Calculated properties

* V_In + H near the interface of a-HfO₂ on a-In₂O₃, 3.0 Å into the amorphous In2O3 from interface 1: r2SCAN (remark: one site in one model; one charge is only metastable; the glass itself may hold the carrier; includes a wider rearrangement of the stack; the same calculation in HSE06 missed its lab check) defect level (+1/0) above E_V of a-In₂O₃ -0.57 eV